Calculated properties

When La5OsS3Cl (R3m) is calculated with DFT (r2SCAN), the shear modulus is 26 GPa and the Young's modulus is 68 GPa.

We ran DFT (r2SCAN) on TaRe6B3 (P63mc) and found that its shear modulus is 149 GPa and its Young's modulus is 394 GPa.

We ran r2SCAN+rVV10 on Ba2ZnN2 (I4/mmm) and found that its shear modulus is 25 GPa and its Young's modulus is 67 GPa.

We ran DFT (r2SCAN) on EuBe2As2 (P-3m1) and found that its shear modulus is 49.3 GPa and its Young's modulus is 121 GPa.